| Compound | Space group | Theory | Result |
|---|---|---|---|
| Sr4NiRuO8 | Cmmm | HSE06 | calculated bandgap energy 1.16 eV |
| ScTi2Ni4Ge4 | Immm | r2SCAN | mean atomic volume 14.1 A^3/atom |
| CaPd6Zn5 | Cmmm, orthorhombic | r2SCAN | imaginary dielectric function ε2 (interband only) at 0.5 eV 59; imaginary dielectric function ε2 (interband only) at 0.75 eV 45; imaginary dielectric function ε2 (interband only) at 1 eV 28; imaginary dielectric function ε2 (interband only) at 1.25 eV 20; imaginary dielectric function ε2 (interband only) at 1.5 eV 17; imaginary dielectric function ε2 (interband only) at 2 eV 11 |
| La2C | R-3m, rhombohedral | r²SCAN+rVV10 | λ_dip (reflectance) 420 nm; reflectance at the dip 42 % |
| ZnSnTeO6 | P321, trigonal | r2SCAN | Pugh's ratio B/G 2.45; longitudinal elastic wave velocity (vl) 6.16 km s⁻¹; transverse elastic wave velocity vt 3.17 km s⁻¹; average sound speed v_avg 3.55 km s⁻¹; Debye characteristic temperature 467 K; minimum phonon thermal conductivity 1.4 W m-1 K-1 |
| Fe2IrB | Cmcm, orthorhombic | r2SCAN | R(450 nm) 57 %; R(550 nm) 59 %; R(633 nm) 58 %; R(650 nm) 58 % |
| CaYRh4Sn2 | P-6m2, hexagonal | r2SCAN | Vzz(Sn) 16.3 ×10²¹ V/m²; ηQ(Sn) 0.00 |
| Cs4OCl2 | C2/m, monoclinic | r²SCAN+rVV10 | CBM effective mass 0.45 m_0 |
| Hf2ON2 | P1, triclinic | r2SCAN | mh* at 3° from [101] 1.4 m_0; mh* (6° from b*) 4.6 m_0; mh* at 5° from [10−1] 8.0 m_0 |
| BaBi2 | P21/m, monoclinic | r²SCAN+rVV10 | electronic density of states at the Fermi level N(EF) 0.12 per eV per atom |
| La2Zn15In2 | R-3m, rhombohedral | r2SCAN | number of 5d electrons per lanthanum atom in filled states 3.3; barycentre of the filled part of the La 5d band referenced to the Fermi energy -2.37 eV; number of 4f electrons per lanthanum atom in filled states 0.2; barycentre of the filled part of the La 4f band referenced to the Fermi energy -1.56 eV; number of 3d electrons per zinc atom in filled states 10; barycentre of the filled part of the Zn 3d band referenced to the Fermi energy -7.88 eV |
| SrRhSi2 | P21/m, monoclinic | r2SCAN | 4d-projected local density of states at the Fermi level per eV per strontium atom 0.30; 4d-projected local density of states at the Fermi level per eV per rhodium atom 0.41; 3p-projected local density of states at the Fermi level per eV per silicon atom 0.26 |